First-principles data

## ZnCu (Pmma), on the lattice of AlCu
DFT-PBE results
remark: doubtful
Fermi-surface average of vF: 10.18 10⁵ m/s

## body-centered cubic elemental silver
MS2 results
Fermi-surface average of vF: 13.79 10⁵ m/s

## CsCl-type ZrRu, +3% biaxial strain in the (001) plane, other dimensions held
DFT-r2SCAN results
remark: doubtful
Fermi-surface average of vF: 5.982 10⁵ m/s

## trinickel silicide (Pm-3m), -0.8% uniaxial strain along [111]
DFT-PBEsol results
Fermi-surface average of vF: 1.668 10⁵ m/s
directionally averaged bare plasma frequency: 1.841 eV
Drude plasma frequency for light polarized in the basal plane: 1.836 eV
ωp ∥ c: 1.851 eV
product of resistivity and electron mean free path, averaged over directions: 24.44 10⁻¹⁶ Ω m²
in-plane ρ0 × λ (⊥ c): 24.73 10⁻¹⁶ Ω m²

## B2 ScCu (Pm-3m)
DFT-PBEsol results
remark: doubtful
Fermi-surface average of vF: 4.979 10⁵ m/s

## In2 Ti1 (I4/mmm)
r²SCAN+SOC results
Fermi-surface average of vF: 3.957 10⁵ m/s

## α-magnesium metal, +1% biaxial strain in the (0001) plane
DFT-r2SCAN results
remark: doubtful
Fermi-surface average of vF: 9.260 10⁵ m/s

## anti-CdI2-type ditantalum carbide, -3.6% biaxial strain in the (0001) plane, other dimensions held
DFT-r2SCAN results
remark: doubtful
Fermi-surface average of vF: 4.494 10⁵ m/s

## C2 Nb1 Si1 (P3m1)
DFT-PBEsol results
Fermi-surface average of vF: 3.023 10⁵ m/s
polycrystalline shear modulus in the Voigt-Reuss-Hill approximation: 87.33 GPa
Young's modulus E in the Hill approximation: 228.6 GPa
elastic modulus C11: 349.0 GPa
elastic modulus C12: 127.0 GPa
elastic modulus C13: 118.9 GPa

## Ag3 Sn1 (Pm-3m)
DFT-r2SCAN results
Fermi-surface average of vF: 12.17 10⁵ m/s
directionally averaged bare plasma frequency: 8.091 eV
product of resistivity and electron mean free path, averaged over directions: 9.559 10⁻¹⁶ Ω m²

## InGaNAs (P3m1)
r²SCAN+rVV10 results
remark: doubtful
Fermi-surface average of vF: 3.472 10⁵ m/s

## Nb1 W1 (Pm-3m)
revPBE results
remark: doubtful
Fermi-surface average of vF: 7.474 10⁵ m/s

## 1T-niobium(IV) telluride (P-3m1)
DFT-PBEsol results
remark: doubtful
Fermi-surface average of vF: 4.578 10⁵ m/s

## Ag2 Sn1 Y1 (Fm-3m), on the lattice of YPd2Sn
DFT-PBEsol results
remark: doubtful
Fermi-surface average of vF: 8.395 10⁵ m/s

## La1 Pb3 (Pm-3m), at 4 GPa
DFT-PBEsol results
remark: doubtful
Fermi-surface average of vF: 5.492 10⁵ m/s

## NaTl-type LiGa, -1% biaxial strain in the (001) plane
vdW-DF2 results
Fermi-surface average of vF: 8.026 10⁵ m/s
energy relative to the unstrained structure: 0.183 meV per atom
average of the two in-plane principal stresses (tension taken as positive): -0.172 GPa

## L11 PtCu (R-3m)
DFT-r2SCAN results
Fermi-surface average of vF: 8.046 10⁵ m/s

## TaWMo2 (Fm-3m)
WC results
remark: doubtful
Fermi-surface average of vF: 7.321 10⁵ m/s

## Cu1 Pd1 (Pm-3m), on the lattice of BePd
DFT-PBE results
Fermi-surface average of vF: 4.086 10⁵ m/s

## Ag1 Al1 Ti2 (P3m1)
PBE+rVV10L results
Fermi-surface average of vF: 2.565 10⁵ m/s

## Al3 Rh1 (Pm-3m)
DFT-r2SCAN results
remark: doubtful
Fermi-surface average of vF: 6.079 10⁵ m/s

## Cd1 S2 Sn1 (P-4m2), on the lattice of CdZnS2
DFT-r2SCAN results
Fermi-surface average of vF: 3.271 10⁵ m/s

## hcp zinc metal
DFT-r2SCAN results
Fermi-surface average of vF: 15.16 10⁵ m/s
directionally averaged bare plasma frequency: 9.244 eV
Drude plasma frequency for light polarized in the basal plane: 8.528 eV
ωp ∥ c: 10.53 eV
product of resistivity and electron mean free path, averaged over directions: 9.461 10⁻¹⁶ Ω m²
in-plane ρ0 × λ (⊥ c): 10.62 10⁻¹⁶ Ω m²
expt.: plasma energy 10 eV

## Ga2 Ni1 (P-3m1), on the lattice of NiAl2
DFT-r2SCAN results
remark: doubtful
Fermi-surface average of vF: 6.466 10⁵ m/s

## Ir3Si (Pm-3m), on the lattice of Ni3Si
DFT-PBEsol results
remark: doubtful
Fermi-surface average of vF: 4.139 10⁵ m/s

## Mo1 Ta1 W2 (P4/mmm)
DFT-PBEsol results
remark: doubtful
Fermi-surface average of vF: 7.887 10⁵ m/s

## NiCuAl2 (R3m)
DFT-PBEsol results
remark: doubtful
Fermi-surface average of vF: 5.006 10⁵ m/s

## Ga1 In1 Sb2 (P4/mmm)
PBE+SOC results
remark: doubtful
Fermi-surface average of vF: 9.161 10⁵ m/s

## hexagonal close-packed lanthanum metal
PBEsol+SOC results
remark: doubtful
Fermi-surface average of vF: 2.825 10⁵ m/s

## hcp titanium
DFT-PBEsol results
Fermi-surface average of vF: 2.690 10⁵ m/s
polycrystalline shear modulus in the Voigt-Reuss-Hill approximation: 44.92 GPa
Young's modulus E in the Hill approximation: 119.7 GPa
elastic modulus C11: 178.8 GPa
elastic modulus C12: 91.91 GPa
elastic modulus C13: 82.35 GPa
expt.: shear modulus 42 GPa (293 K), Young's modulus 117 GPa (hcp), C11 162 GPa (hexagonal, single crystal, 298 K), C12 92 GPa (hcp, single crystal, 298 K), C13 68 GPa (hcp, 4 K)

## D022 vanadium trialuminide, +3% biaxial strain in the (001) plane, other dimensions held
DFT-r2SCAN results
Fermi-surface average of vF: 2.173 10⁵ m/s
energy relative to the unstrained structure: 26.01 meV per atom
average of the two in-plane principal stresses (tension taken as positive): 8.950 GPa

## Ag2 Nb1 Ta1 (P4/mmm)
DFT-r2SCAN results
Fermi-surface average of vF: 5.015 10⁵ m/s
directionally averaged bare plasma frequency: 6.920 eV
Drude plasma frequency for light polarized in the basal plane: 7.647 eV
ωp ∥ c: 5.167 eV
product of resistivity and electron mean free path, averaged over directions: 6.903 10⁻¹⁶ Ω m²
in-plane ρ0 × λ (⊥ c): 5.588 10⁻¹⁶ Ω m²